* rutile GeO2 (001), 5.8 Å slab: rigid-ion Morse (force field) surface energy 1.8 J/m²
* ZrLi2F6 (10-10) in P-31m, #162, 8.6 Å slab: DFT-LDA (remark: doubtful: it includes the strain energy of another functional's geometry) surface energy 0.5 J/m²
* GeTiO4 in Cmmm, (100) surface, 13.0 Å film: GGA-PBE surface energy 0.4 J/m²
* SrCa3O4 in C2/m, (010) surface, 8.6 Å film: MACE-MPA-0+D3(BJ) (machine-learned potential) surface energy 1.7 J/m²
* AlAgSSe (010) in Cc, #9, 12.5 Å slab: GGA-PBEsol (remark: doubtful: it includes the strain energy of another functional's geometry) surface energy 0.4 J/m²
* ordered TiSi0.5Ge0.5 (010) in C2/m, #12, 3.6 Å slab: PW91 (remark: doubtful: it includes the strain energy of another functional's geometry) surface energy 1.5 J/m²
* t-ZrO2 (100), 9.0 Å slab: r²SCAN (remark: doubtful: it includes the strain energy of another functional's geometry) surface energy 1.6 J/m²; vs measured: ZrO2 (tetragonal, P42/nmc): mean surface energy 0.9 J/m² (nanostructure, surface enthalpy, nanocrystalline samples, area from XRD crystallite size, oxide melt solution calorimetry)
* ordered Ga0.5Al0.5As (100) in Pmn2_1, #31, 6.1 Å slab: DFT-LDA (remark: doubtful: it includes the strain energy of another functional's geometry) surface energy 0.8 J/m²
* GeSiN2O (010) in Cc, #9, 5.6 Å slab: PBE+D3(BJ) (remark: doubtful: it includes the strain energy of another functional's geometry) surface energy 2.0 J/m²
* Cs2S3 (100) in Cmc2_1, #36, 15.1 Å slab: PET-MAD-S 1.6 (machine-learned potential) surface energy 0.2 J/m²
* AuPd2Mn3 (010) in Cmmm, #65, 6.0 Å slab: GGA-PBE (remark: doubtful: it includes the strain energy of another functional's geometry) surface energy 1.5 J/m²
* InAg3 (10-10) in P-3m1, #164, 10.4 Å slab: r²SCAN surface energy 0.5 J/m²